With HISS, we obtain for O vacancy with 2 added F atoms near the amorphous Al2O3/amorphous InGaZnO4 interface (z = 6.6 Å into amorphous InGaZnO4, with z = 0 at interface 2) (remark: one site in one model; a lower structure may be missing; not checked against measurements) a binding energy (positive if bound) relative to 2 free F atoms (Fermi level at the VBM of amorphous InGaZnO4) of 3.06 eV and a binding energy (positive if bound) relative to 2 free F atoms (Fermi level at mid-gap of amorphous InGaZnO4) of 6.61 eV.